First-principles data

compound & symmetry & system & functional & remark & result & measured \\
\hline
glassy GeSe & - & reaction Ge-Ge + CH3OH → Ge-OCH3 + H-Ge of one molecule with one Ge-Ge bond, at one 2.72 Å bond picked as typical, with the attacked Ge bonded to 2 Se and 1 Ge, and the leaving Ge to 2 Se and 2 Ge at angles of 114°, 115° and 127° to the bond, before the molecule comes & r²SCAN+rVV10 & a learned potential made the glass & Bader charge of the attacked Ge 0.58 e; Bader charge of the leaving Ge 0.46 e & - \\
zinc-blende Ge$_{0.5}$Si$_{0.5}$ & - & Fe on the Si site ($\mathrm{Fe_{Si}}$), ordered model, q = -2, spin moment 4 μ$_B$, without phonon-carrier scattering & HSE06 (partly with r²SCAN force constants) + T-matrix and Boltzmann transport & the same calculation in r2SCAN missed its lab check on dopants that give free carriers; leaves out scattering by the defect's spin or reorientation; the real, disordered material conducts heat much less well & lattice thermal conductivity at 300 K (1e17 defects/cm³) 132 W/(m K); lattice thermal conductivity at 300 K (1e18 defects/cm³) 124 W/(m K); lattice thermal conductivity at 300 K (1e19 defects/cm³) 93.3 W/(m K); lattice thermal conductivity at 300 K (1e20 defects/cm³) 46.1 W/(m K); lattice thermal conductivity at 300 K (1e21 defects/cm³) 16.5 W/(m K) & - \\
the aqueous cleavage of the Si-N bond of Si(OH)2F-NHSiH3 (a cluster model of silicon nitride) by H2F3⁻ & - & 3 further explicit waters, etchant at 1 mol/L, associative path & ωB97M-V/C-PCM//B3LYP-D4 & this method missed its lab check & Gibbs energy of the reactant complex relative to the separated reactants (25 °C) 8.7 kJ/mol; Gibbs energy of the first transition state relative to the separated reactants (Si-F forms and H transfer, 25 °C) 51.0 kJ/mol; Gibbs energy of the intermediate relative to the separated reactants (adduct, 25 °C) -8.1 kJ/mol; Gibbs energy of the second transition state relative to the separated reactants (Si-N breaks, 25 °C) -3.5 kJ/mol; Gibbs energy of the product complex relative to the separated reactants (25 °C) -22.3 kJ/mol & - \\
gallium phosphide & - & complex of S on the P site and a missing Ga atom ($\mathrm{S_{P}}$–$\mathrm{v_{Ga}}$), charge -1, spin 1/2, about Cs symmetry, nucleus: S with 3 Ga at 2.34 to 2.35 Å, part of the defect, 3.77 Å from the atom with the most spin & HSE & the isotropic part lacks core polarization & isotropic ³³S hyperfine coupling a -1.27 MHz; axial ³³S hyperfine coupling b (A∥ = a + 2b) 0.30 MHz & - \\
(243) platinum surface & Fm$\bar{3}$m & off-cut from (111), not reconstructed & RPBE on rescaled PBEsol geometries & not checked against measurements & surface energy 1.4 J/m2 & Pt (Fm-3m): mean surface energy = 2.28 J/m² (solid at melting point) \\
the reaction Rh(EtCp)(chd)* → Rh(cyclo[C(CHCH3)CHCHCHCH])(chd)* + H* on Rh(111) precovered with 7.6 O per nm² & - & 1.57 nm² cell, chd: 1,3-cyclohexadiene & optB88-vdW//rev-vdW-DF2 & the same calculation in rev-vdW-DF2 missed its lab check on clean surfaces' barriers; the layer has a lower arrangement that the search missed; the barrier may be too high, as the path starts above the reactants' lowest state; counts from the reactant's rearranged layer; the top may be too high, as its layer is in a higher form than the reactant's; the search may have missed a lower arrangement of the layer; it binds differently on the clean surface & energy of the transition state less that on the clean surface, both relative to the gas 0.54 eV & - \\
ZrF$_4$ in the amorphous phase & - & ligand transfer F* + SiHCl(CH3)2 → Cl* + SiHF(CH3)2, which hands Cl to a top Zr atom (originally bonded to 6 F), surface unit cell of 1.39 nm² & r²SCAN+rVV10 & one site of one small amorphous model & zero-point correction to the activation barrier (from the adsorbed state) 0.00 eV; zero-point correction to the transition-state energy (relative to the separated reactants) 0.04 eV; zero-point correction to the adsorption energy before reaction 0.03 eV; zero-point correction to the reaction energy (from the separated reactants to the separated products) 0.00 eV & - \\
beta-gallium oxide & C2/m & complex of Cl on the O site and N on the O site ($\mathrm{Cl_{O}}$–$\mathrm{N_{O}}$), charge +1, spin 1/2, on the O site with 3 Ga at a mean 1.91 Å and the O site with 3 Ga at a mean 1.87 Å, about C1 symmetry, nucleus: Ga with 1 N at 1.93 Å, 4 O at 1.93 to 2.12 Å and 1 Cl at 2.41 Å, 1.93 Å from the atom with the most spin & DD-PBE0 on HSE06 geometries & the isotropic part lacks core polarization & isotropic ⁶⁹Ga hyperfine coupling a -128 MHz; axial ⁶⁹Ga hyperfine coupling b (A∥ = a + 2b) 2.02 MHz & - \\
Ni$_2$Al$_3$ & P$\bar{3}$m1 & freestanding 2.84 nm (10$\bar{1}$0) film, conduction along [0001] at 300 K, 25 layers of atoms, each face ending in aluminum & PBEsol on rescaled r²SCAN geometries & not checked against measurements & ballistic conductance per width 13.6 G₀/nm; ballistic conductance per cross-sectional area 0.371 ×10¹⁵ S/m²; ratio to the bulk's ballistic conductance per area 0.803; ratio to the bulk's conductivity (at the same constant relaxation time) 0.710 & - \\
amorphous In-Ga-Zn oxide (In:Ga:Zn = 3:2:1) & - & Ga atom (bonded to 4 O; to 5 O without the defect; 3.74 Å from the defect) at an O vacancy (charge +2; the missing O was bonded to 3 In and 1 Ga; nearest metals In at 2.3 Å, In at 2.4 Å, Ga at 2.4 Å, In at 2.5 Å and Ga at 3.7 Å) & LAK on r²SCAN geometries & such values missed their lab check; a learned potential made the glass & quadrupole coupling C_Q of ⁷¹Ga -29.2 MHz & - \\
6-layer stack of BN in Ab Ca Ab Ca Ab Bc stacking & - & site order: bottom to top, uppercase = anion & r²SCAN+rVV10 & not checked against measurements & mean electrostatic potential at layer 5's atoms minus layer 4's (from the bottom) 118.7 mV; electron transfer upward from layer 4 to layer 5 -3.25 ×10¹² cm⁻²; mean electrostatic potential at layer 6's atoms minus layer 5's (from the bottom) 93.9 mV; electron transfer upward from layer 5 to layer 6 -2.95 ×10¹² cm⁻² & - \\
GaN (0001) face bearing NH$_3$ on one in four first-layer Ga atoms and NH$_2$ on all the others, once it has adsorbed 3.8 HF/nm² & - & removal of one surface atom as NH3(g), surface unit cell of 1.05 nm² & RPBE//r²SCAN+rVV10 & not checked against measurements; an upper bound; the polar slab has an unscreened field & removal energy (at the easiest site found, with any ligands taken from the surface) 0.01 eV & - \\
clean NiAl(110) surface & - & ordered monolayer of the thiol C12H23F3S (R-SH → RS* + ½ H2, R = 12,12,12-trifluorododecyl), molecular coverage 4.33 nm⁻², 1 per periodic cell & BEEF-vdW on rev-vdW-DF2 geometries & this kind of calculation missed its lab check; such changes were mostly too negative & change in work function on coating -0.10 eV & - \\
ferroelectric orthorhombic hafnium oxide & - & complex of Si on the Hf site and Y on the Hf site ($\mathrm{Si_{Hf}}$–$\mathrm{Y_{Hf}}$), charge 0, spin 1/2, about C1 symmetry, nucleus: Si with 4 O at 1.67 to 1.71 Å, part of the defect, 2.77 Å from the atom with the most spin & HSE & a lower, rearranged state exists; the electron may be partly the host's own; the isotropic part lacks core polarization & principal ²⁹Si hyperfine value (smallest in size) 1.41 MHz; principal ²⁹Si hyperfine value (middle in size) 2.53 MHz; principal ²⁹Si hyperfine value (largest in size) 2.57 MHz & - \\
adsorbate-free Mo(110) & - & surface Mo atom (bonded to H and 10 Mo, and to Si of the adsorbate; level with the adsorbate-free surface's top heavy atom; one of 2 alike) beside intact adsorbed SiH2(NMe2)2, 0.89 nm⁻² coverage & RPBE ΔSCF on r²SCAN+rVV10 geometries & its lab check passed, but had no case like this & core-level Mo 3d5/2 binding energy (from the Fermi level, calibrated to one measured line) 227.62 eV; core-level Mo 3d5/2 binding-energy shift (relative to the substrate's own line) -0.27 eV & - \\
amorphous In-Zn-O with In:Zn = 5:1 & - & O atom (bonded to 3 In; 3.39 Å from the defect) at an O vacancy (charge +2; the missing O was bonded to 1 In and 2 Zn; nearest metals Zn at 2.0 Å, Zn at 2.1 Å, In at 2.3 Å, Zn at 3.2 Å and In at 3.6 Å) & LAK on r²SCAN geometries & such values missed their lab check; a learned potential made the glass & quadrupole coupling C_Q of ¹⁷O 4.05 MHz & - \\
B-niobium pentoxide & C2/c & Se on the O site ($\mathrm{Se_{O}}$), 8f position, CN = 2 (Nb), average neighbour distance 1.94 Å & G₀W₀@r²SCAN + r²SCAN relaxation energies & the host's gap is unsure; not converged with the cell's size; not checked against measurements & transition level above valence band (+2/0) 2.67 eV & - \\
(101) surface of α-cristobalite SiO$_2$ with a single-silanol density of 4.9 nm⁻² & - & Sb atom (in HIOSb; bonded to O and I, and to O of the surface) of the adsorbed product of the step O-SbI2* + H2O → O-SbI(OH)* + HI (earlier: SbI3 binds at O-H and loses I as HI), 0.61 nm⁻² coverage & HSE06 ΔSCF on r²SCAN+rVV10 geometries & not checked against measurements; the product may have lower forms; less sure, as electrons probably drifted into a level that the hole pulls down & core-level Sb 3d5/2 binding-energy shift (relative to Sb bonded to 3 I in gaseous SbI3) 0.27 eV & - \\
N on O's site near the interface of amorphous Al2O3 on amorphous InGaZnO4 & - & 0.6 Å into the amorphous InGaZnO4 from interface 2, at a site bonded to 1 Al + 1 Ga + 1 In & HSE & one site in one model; a metastable level; the glass itself may hold the carrier; includes a wider rearrangement of the stack; not converged with the cell's size; an unsure charge correction; its depth differs with its charge; this method missed its lab check & transition level above valence band of amorphous InGaZnO4 (+5/+4) 1.95 eV; transition level below conduction band of amorphous InGaZnO4 (+5/+4) 0.67 eV; transition level above valence band of amorphous Al2O3 (+5/+4) 1.83 eV; transition level below conduction band of amorphous Al2O3 (+5/+4) 3.61 eV; transition level above valence band of amorphous InGaZnO4 (+4/+3) 2.55 eV; transition level below conduction band of amorphous InGaZnO4 (+4/+3) 0.07 eV & - \\
cubic yttrium oxide & - & complex of Ge on the Y site and the O self-interstitial ($\mathrm{Ge_{Y}}$–$\mathrm{O_{i}}$), charge +2, spin 1/2, on the Y site with 6 O at a mean 2.28 Å, about C1 symmetry, nucleus: O with 1 O at 1.44 Å, 1 Ge at 1.92 Å and 2 Y at 2.54 to 2.68 Å, part of the defect, 2.58 Å from the atom with the most spin & HSE & - & principal ¹⁷O hyperfine value (smallest in size) -2.90 MHz; principal ¹⁷O hyperfine value (middle in size) -3.26 MHz; principal ¹⁷O hyperfine value (largest in size) -41.3 MHz; core-polarization part of the isotropic ¹⁷O hyperfine coupling 10.9 MHz & - \\
gaseous NEt2 & - & name: diethylaminyl radical & G0W0@ωB97X-D3(BJ)//ωB97X-D3(BJ) & not checked against measurements & binding energy of occupied level 13 (counted from the highest, with levels of like energy grouped) 19.0 eV; binding energy of occupied level 14 (counted from the highest, with levels of like energy grouped) 19.4 eV; binding energy of occupied level 15 (counted from the highest, with levels of like energy grouped) 20.4 eV; binding energy of occupied level 16 (counted from the highest, with levels of like energy grouped) 22.9 eV; binding energy of occupied level 17 (counted from the highest, with levels of like energy grouped) 24.6 eV; binding energy of occupied level 18 (counted from the highest, with levels of like energy grouped) 27.5 eV & - \\
OH/H-terminated Ge(100)-(2×1) (one of each per dimer, all OH on the same side of the dimer row) & - & Zr atom (in Cl3Zr; bonded to 3 Cl, and to 2 O of the surface) of reacted ZrCl4 (split into Cl3HOZr (with OH from the slab, on O) and Cl (on Ge)), 0.78 nm⁻² coverage & HSE06 ΔSCF on r²SCAN+rVV10 geometries & its lab check passed, but had no case like this; its calibration, in a metal, may not carry over; other products may be lower; less sure, as electrons probably drifted into a level that the hole pulls down; less sure for a transition metal in a compound & core-level Zr 3d5/2 binding energy (from the vacuum level of the adsorbate-free surface, calibrated to one measured line) 186.89 eV & - \\
rhombohedral lanthanum aluminate & - & missing Al atom ($\mathrm{v_{Al}}$), total spin moment of 3 μB in the +2 charge state and 2 μB in the +1 charge state & r²SCAN & the same atoms are lower as another defect; the spin is unsure; such values missed their lab check & effective phonon energy (charge +2, along the +2/+1 configuration coordinate) 17 meV; relaxation energy (charge +1, from the geometry of charge +2) 0.83 eV; Huang Rhys factor (charge +1, from the geometry of charge +2) 23; effective phonon energy (charge +1, along the +2/+1 configuration coordinate) 27 meV; emission width at 0 K (electron capture at charge +2) 0.44 eV & - \\
amorphous In-Ga-Zn oxide (In:Ga:Zn = 1:3:2) & - & O atom (bonded to 2 Ga and 1 Zn at 1.91 to 2.01 Å), defect-free, quenched sample 8 & r²SCAN with semicore states & such values missed their lab check; a learned potential made the glass & quadrupole coupling C_Q of ¹⁷O 3.58 MHz & - \\